Simulation summary

SrGeO₃ (R3̄) was studied in DFT (r2SCAN), where its mean electron effective mass equals 0.40 m_e.
AmSrO₄ (Pbcm) was studied in DFT (r2SCAN), where its mean electron effective mass equals 3.40 m_e.